Task: estimate the HSE06-D3(BJ) on r2SCAN+rVV10 geometries result for HfSSe (Se-Hf-S from the top) on HfSe$_2$ in the AbC BcA stacking (bottom-up stacking notation, uppercase anions, strained into a commensurate 1×1 cell) (remark: not checked against measurements; sensitive to the layer spacing, which this method didn't relax).
Answer: relative energy with respect to AbC AbC stacking 33.19 meV per unit cell

Task: estimate the PBEsol on r2SCAN geometries result for dissolved Mn in RuTi in Pm-3m (rich limits set by the pure elements or spontaneous vacancies, ignoring other compounds) (remark: the same calculation in r2SCAN missed its lab check; may not be converged with the cell's size; this route is in doubt).
Answer: activation energy for Ti-vacancy-mediated diffusion at equilibrium under Ru-rich conditions, referenced to the most stable site 5.00 eV and equilibrium E$_a$ for Ti-vacancy-assisted diffusion from the ground-state site, Ti-rich 9.14 eV

Q: What does r2SCAN+rVV10 give for an α-In$_2$Se$_3$-type monolayer of AlGaS$_2$Se with S-Al-Se-Ga-S stacking from the bottom (polar phase with the 4-coordinated metal on the bottom, coherent switching at fixed cell from the state with the 4-fold metal below and 6-fold above, s: path length over all atoms) (remark: not checked against measurements)?
A: The energy relative to the start at s = 4.58 Å is -344.1 meV per 5-atom cell.

Q: What does LAK on r2SCAN geometries give for a Zn atom (bonded to 4 O; 3.82 Å from the defect) at interstitial H (charge -1; as a hydroxyl; nearest metals Zn at 2.3 Å, Zn at 2.5 Å, Zn at 2.7 Å, In at 2.7 Å and In at 2.7 Å) in amorphous In-Zn-O with In:Zn = 1:3 (remark: such values missed their lab check; a learned potential made the glass; it may ionize in a larger cell; metals trap two of the electrons, and in HSE06 such forms are almost never as stable as charge +1)?
A: The C_Q(⁶⁷Zn) is 20.2 MHz.

Task: estimate the HSE06-D3(BJ)//r2SCAN+rVV10 result for the etch step (*O)3Si(OH) + HF(g) + NH3(g) → (*O)3SiF + H2O(g) + NH3(g) (HF replacing OH, with NH3 as the proton's relay) on α-quartz SiO$_2$(10-10) surface with 7.6 vicinal Si-OH groups per nm² (periodic slab with a lateral area of 1.31 nm²) (remark: the saddle covers only a later part of the step).
Answer: theoretical thin-slab bandgap (transition state, surface states included) 7.19 eV

Q: What does r2SCAN meta-GGA give for substitutional Cl at the O site in a-InGaZnO with In:Ga:Zn = 1:2:1 (averaged over sites) (remark: a learned potential made the glass; not checked against measurements; the sites that gave a value needn't be typical)?
A: The Fermi level, counted upwards from the conduction band minimum, at which the ion takes two electrons and parts into a neutral O vacancy and a distant ion (charge +1) is 0.66 eV.

Q: What does DD-r2SCAN give for the C$_{i}$–Ge$_{Si}$ pair in c-Si (spin state with total moment 0 μB for defect charge 0 and 1 μB for defect charge -1) (remark: such values missed their lab check)?
A: The vertical emission energy for radiative electron capture at charge state 0 is 0.13 eV, the vertical absorption energy for exciting an electron from the defect at charge -1 to the conduction band is 0.38 eV, the E$_{em}$ for hole capture at q = -1 (vertical, if radiative) is 0.77 eV and the E$_{abs}$ for hole photoemission to the valence band from q = 0 (vertical) is 1.02 eV.

Q: What does binary-encounter-Bethe (BEB) theory on G0W0 levels//ωB97X-D3(BJ) give for gaseous AlH(OEt) (name: ethoxohydridoaluminium) (remark: not checked against measurements)?
A: The total electron impact ionisation cross-section at 50 eV is 10.9 Å², the total electron impact ionisation cross-section at 70 eV is 11.3 Å², the total electron impact ionisation cross-section at 100 eV is 10.9 Å², the total electron impact ionisation cross-section at 200 eV is 8.53 Å², the total electron impact ionisation cross-section at 500 eV is 4.96 Å² and the total electron impact ionisation cross-section at 1000 eV is 2.99 Å².

Task: estimate the r2SCAN with half a core hole result for an O atom (neighbours Ga at 1.88 Å (which has 5 O), Zn at 1.98 Å (6 O), Ga at 1.99 Å (5 O), Zn at 2.13 Å (5 O)) in amorphous Ga-Zn-O with Ga:Zn = 2:1 (quenched sample no. 3, free of defects, convolved with a 1 eV broadening function, energies calibrated on the observed peak of ZnO) (remark: such values missed their lab check; a learned potential made the glass).
Answer: onset energy of the oxygen K-edge NEXAFS spectrum at the 0.25 Mb level 532.43 eV, centroid energy of the O K-edge absorption spectrum between 528 and 548 eV 539.49 eV, energy position of peak 1 of 3 in the O K-edge X-ray absorption near-edge structure 534.5 eV, O K-edge NEXAFS peak energy (2nd peak out of 3) 541.8 eV and position of the 3rd of 3 oxygen K-edge X-ray absorption peaks 546.2 eV

Task: estimate the r2SCAN ΔSCF on r2SCAN+rVV10 geometries result for a C atom (bonded to 3 H and Si; one of 3 alike) of intact adsorbed SiMe3F on O-covered Ir(111) (0.25 ML, fcc sites, 2×2) (surface concentration Γ = 0.98 nm⁻²) (remark: its lab check passed, but had no case like this; the hole is probably overscreened in this small cell).
Answer: C 1s binding energy (referenced to the Fermi level, calibrated to one measured line) 283.91 eV

Task: estimate the HSE06 on r2SCAN+rVV10 geometries result for P42/nmc tetragonal ZrO$_2$, Gd on 12.5% of cation sites, compensating O vacancies on 3.12% of O sites (Zr$_{28}$Gd$_4$O$_{62}$ SQS supercell, one configuration, matched to the polar phase's (001) plane at 0% biaxial strain, own lowest-energy orientation) (remark: not checked against measurements; a more distorted form of the stress-free polar phase is lower; the tetragonal cell is distorted, and is tetragonal only on average; 4f levels left out).
Answer: ΔE$_{HOMO}$ relative to the polar Pca2_1 film, aligned at the anions -0.04 eV and ΔE$_{CBM}$ vs polar Pca21 film (anion alignment) 0.43 eV

Q: What does r2SCAN meta-GGA give for an extra O atom in amorphous Pd80Si20 (mean over cells) (remark: not checked against measurements; a learned potential made the glass)?
A: The zero-point correction to the solution energy at the most stable site (from triplet O2 gas) is 0.02 eV, the zero-point correction to the activation energy of permeation (from triplet O2 gas) is 0.00 eV and the ΔZPE of the diffusion activation energy is -0.02 eV.

Q: What does transition-state theory on RPBE with r2SCAN+rVV10's prefactor give for a single Rh adatom at a square-microfacet (A-type) step on the Ag(111) surface (remark: the same calculation in r2SCAN+rVV10 missed its lab check on barriers; the adatom is metastable, as it's lower once it enters or rearranges the surface; only a scale, as the barrier is under 3 kT)?
A: The terrace diffusion hop rate per path at 250 °C is 1.5e+11 s⁻¹ and the terrace diffusion hop rate per path at 400 °C is 2.5e+11 s⁻¹.

Q: What does RPBE give for interstitial F at the coincident interface between NiSi$_2$(111) with Si termination and TiN(111) with N termination (one solute atom per 0.88 nm², with TiN strained -2.8% and -2.8% to fit a 7:12 surface-cell match at 10.9° rotation) (remark: the same calculation in r2SCAN missed its lab check; an idealized interface, with no sites tried inside the TiN; the fracture surfaces are metastable; the conductor would break within itself first)?
A: The Rice-Wang embrittlement energy per solute atom, signed negative for embrittlers and positive for cohesion enhancers, solute ending up on the TiN fracture surface is -1.48 eV.

Task: estimate the r2SCAN with semicore states result for a Ga atom (bonded to 4 O at 1.81 to 1.90 Å) (the higher in coupling of 2 such) in a-In–Ga–Zn–O with cation ratio In:Ga:Zn = 1:4:1 (no defects, quench #5) (remark: such values missed their lab check; a learned potential made the glass).
Answer: NQCC C_Q for Ga-71 18.2 MHz

Q: What does r2SCAN meta-GGA give for diffusion of Ca-site Li via Ca vacancies in fluorite CaF$_2$ (path: the lowest for long-range travel, charge -3) (remark: the pair may not be bound; not checked against measurements)?
A: The E$_{mig}$ is 1.74 eV, the pressure derivative of the migration barrier, dE_m/dP is 7.6 Å³, the biaxial strain sensitivity of the activation energy for migration, (001) plane, tension positive, signed minimum over orientations is -155 meV/%, the strain derivative of the migration barrier for biaxial strain in the (001) plane (tensile positive), maximum over orientations is 50 meV/%, the lower limit over orientations of the slope of hopping barrier versus tensile strain, uniaxial loading along [110] is -65 meV/% and the highest change in migration barrier per unit tensile strain over all orientations, uniaxial stress along [110] is 60 meV/%.

Task: estimate the r2SCAN-D4/SMD//B3LYP-D4 with no outer waters result for the aqueous conversion of [Ga(C6H19N4)(OH)(H2O)2]³⁺ (octahedral, singlet, ligand bound by 3 amine N, protonated at amine N) to [Ga(C6H18N4)(H2O)2]³⁺ (octahedral, singlet, ligand bound by 4 amine N) (balanced by liquid water; ligand, in any protonation state: triethylenetetramine) (remark: not checked against measurements).
Answer: ΔG° at 25 °C 7.7 kJ/mol

Task: estimate the rev-vdW-DF2//r2SCAN+rVV10 result for the etch reaction SnF4(s) + 3 H2O(g) → SnF(OH)3(g) + 3 HF(g) of SnF$_4$ (bulk) in I4/mmm (remark: only r2SCAN+rVV10 has a lab check's verdict).
Answer: ΔE$_{rxn}$ per atom removed (overall reaction) 2.18 eV

Task: estimate the ωB97X-D3(BJ) result for the WH$_2$F$_4$ + SiH$_4$ → WH$_3$F$_3$ + SiH$_3$F TS (ligand exchange, gas phase) (singlet PES) (remark: a structure keeps a stray imaginary mode).
Answer: abs(ν$_{imag}$) 198 1/cm, tungsten–silicon interatomic distance for the additional bond joining the reactants 2.98 angstrom, W-Si MBO (additional reactant–reactant bond) 0.21 and Hirshfeld charge of the first reactant fragment -0.07 e

Q: What does RPBE//rev-vdW-DF2 give for SiH$_2$I$_2$* dissociation to SiH$_2$I* + I* on the (10-12) face of Si-terminated TaSi$_2$ carrying 7.9 CH$_3$O per nm² (simulation cell of 1.53 nm² in the surface plane) (remark: the layer has a lower arrangement that the search missed; the surface itself rearranges; counts from the reactant's rearranged layer; the top may be too high, as its layer is in a higher form than the reactant's; the search may have missed a lower arrangement of the layer; may include a further rebuilding of the surface; the barrier may be far too high, as the top wasn't joined to the reactant; no saddle, as the path falls straight to the products; further bonds break past the saddle)?
A: The highest energy on the proposed pathway, relative to the vapour-phase reactant is 2.84 eV.

Q: What does r2SCAN meta-GGA give for an O atom (neighbours Zn at 1.92 Å (which has 4 O), Ga at 1.95 Å (4 O), In at 2.19 Å (5 O), In at 2.46 Å (6 O); 2.85 Å from the defect) at an O vacancy (charge 0; the missing O was bonded to 1 In and 2 Ga; nearest metals Ga at 1.6 Å, In at 1.7 Å, Ga at 2.2 Å, Zn at 2.9 Å and In at 3.1 Å) in a-In–Ga–Zn–O with cation ratio In:Ga:Zn = 2:3:1 (remark: such values missed their lab check; a learned potential made the glass)?
A: The electric quadrupole coupling constant C_Q of the O-17 nucleus is -3.03 MHz and the η$_Q$ is 0.47.

Q: What does HSE06 hybrid DFT give for In replacing Hf near the interface of an amorphous HfO$_2$ layer on amorphous InGa$_3$Zn$_2$O$_8$ (at a depth of 5.7 Å in amorphous HfO$_2$ from interface 1, 7-fold coordinated by O) (remark: one site in one model; involves a charge at which the stack's own anions bond to each other; this method missed its lab check)?
A: The thermodynamic charge-state transition energy (+1/-1) measured from the valence band top of amorphous InGa$_3$Zn$_2$O$_8$ is 1.67 eV, the (+1/-1) charge transition level below the CBM of amorphous InGa$_3$Zn$_2$O$_8$ is 1.19 eV, the thermodynamic charge-state transition energy (+1/-1) measured from the valence band top of amorphous HfO$_2$ is 1.15 eV and the (+1/-1) charge transition level below the CBM of amorphous HfO$_2$ is 4.40 eV.

Q: What does r2SCAN-D4/SMD//B3LYP-D4 with 12 explicit outer waters give for the formation of neutral [Mg(C$_2$H$_4$NO$_2$)(OH)(H$_2$O)$_3$] and H⁺ from the [Mg(C$_2$H$_4$NO$_2$)(H$_2$O)$_4$]⁺ cation in water (ligand, in any protonation state: glycinate) (remark: the same calculation in ωB97M-V/SMD missed its lab check; the method's mean absolute error on like measurements is 2.6 log units)?
A: The pKa (25 °C) is 8.4.

Task: estimate the rev-vdW-DF2 result for the reaction AlH3(N(CH3)3)* → AlH3* + N(CH3)3* on Al-terminated Al3Ti(110) precovered with 17.9 Ti per nm² (simulation cell of 1.4 nm² in the surface plane) (remark: this method missed its lab check on clean surfaces' barriers; the program warned about an electronic state; an adsorbed state may be short-lived; it may split as it lands; the surface itself rearranges; further bonds break past the saddle).
Answer: forward activation barrier from the adsorbed reactant 0.88 eV

Q: What does LAK on r2SCAN geometries give for an In atom (neighbours O at 2.11, 2.14, 2.19, 2.24, 2.27 and 2.40 Å; nearest metal Ga at 2.93 Å; 4.45 Å from the defect) at an O vacancy holding one H (charge 0; as H on metal; the missing O was bonded to 1 In and 2 Ga; nearest metals In at 2.1 Å, Ga at 2.1 Å, Ga at 2.2 Å, Ga at 3.1 Å and In at 3.4 Å) in amorphous In-Ga-O with In:Ga = 1:1 (remark: a learned potential made the glass; this form is never the stable one in HSE06)?
A: The s-projected atomic spin population (PAW sphere) is 0.003 electrons, the p contribution to the atom's net spin in its projector augmented-wave (PAW) sphere is 0.002 electrons and the d-orbital spin population in the atom's PAW sphere is 0.000 electrons.

Task: estimate the DD-PBE0 on HSE06 geometries result for the point defect Cu$_{Ge}$ in diamond-cubic Ge (at the measured lattice, charge -1, spin 1, about C3v symmetry, nucleus: Ge with 4 Ge at 2.45 Å, 6.2 Å from the atom with the most spin, mean of 3 alike) (remark: the ground state is unsure; probably depends on the cell's size; sensitive to the k-mesh; the isotropic part lacks core polarization).
Answer: a$_{iso}$(⁷³Ge) -1.52 MHz and ⁷³Ge dipolar hyperfine constant T (A∥ = a$_{iso}$ + 2T) -0.57 MHz

Task: estimate the DD-r2SCAN result for Y on La's site next to Zr on La's site in hexagonal La2O3 in P-3m1 (in its lowest form at each charge) (remark: its two charges lie on unlike sites or axes; not checked against measurements).
Answer: charge-state transition level (-1/+1) referenced to the VBM 5.29 eV, linear pressure coefficient of ε(+1/-1) − E$_{VBM}$ 11 meV/GPa and pressure coefficient of the depth of the (+1/-1) charge transition level below the conduction band edge -8 meV/GPa

Task: estimate the ωB97M-V//ωB97X-D3(BJ) result for the gas-phase addition reaction of WOCl$_4$ with HF giving W(OH)Cl$_4$F (remark: not checked against measurements).
Answer: activation enthalpy at 298 K relative to the separated reactants on the singlet surface 79.0 kJ/mol

Q: What does r2SCAN ΔSCF on r2SCAN+rVV10 geometries give for a C atom (in C2H6AlO; bonded to 3 H and O) of the adsorbed product of the step O-AlMe2* + H2O2 → O-AlMe(OMe)* + H2O (earlier: AlMe3 monomer binds at O-H and loses Me as CH4) on hydroxylated α-Al$_2$O$_3$(0001) surface with 15.3 bridging OH groups per nm² (surface concentration Γ = 0.73 nm⁻²) (remark: its lab check passed, but had no case like this; the product may have lower forms)?
A: The C 1s BE (vs. E$_{vac}$ of the adsorbate-free surface, one-point calibration to experiment) is 290.49 eV.

Task: estimate the r2SCAN meta-GGA result for an O atom (bonded to 1 Ga and 2 Zn; 3.11 Å from the defect) at an O vacancy (charge 0; the missing O was bonded to 3 Ga; nearest metals Ga at 1.5 Å, Ga at 1.7 Å, Ga at 2.9 Å, Ga at 3.0 Å and Zn at 3.5 Å) in amorphous Ga-Zn oxide (Ga:Zn = 5:1) (remark: such values missed their lab check; a learned potential made the glass; the sign means little, as η is near 1).
Answer: electric quadrupole coupling constant C_Q of the O-17 nucleus -5.43 MHz and η$_Q$ 0.94

Task: estimate the LAK on r2SCAN geometries result for an O atom (bonded to 1 In and 3 Zn at 1.95 to 2.51 Å) in amorphous In-Zn oxide (In:Zn = 1:2) (defect-free, quenched sample 6) (remark: such values missed their lab check; a learned potential made the glass).
Answer: electric quadrupole coupling constant C_Q of the O-17 nucleus 4.53 MHz

Q: What does HSE06 hybrid DFT give for the point defect Ag$_{i}$ in wurtzite GaN in P6$_3$mc (charge +2, spin 1/2, about Cs symmetry, nucleus: N with 3 Ga at 1.90 to 2.01 Å and 1 Ag at 2.07 Å, with the most spin)?
A: The l = 1 component of the spin population in the atom's PAW sphere is 0.419 electrons.